Simulation summary

Calculations on the gas-phase ion-pair formation e⁻ + Si(allyl)Me3 → SiMe3⁺ + allyl⁻ + e⁻ with CCSD(T)//ωB97X-D3(BJ) (remark: not checked against measurements) yield a thermochemical threshold energy at 0 K of 9.09 eV.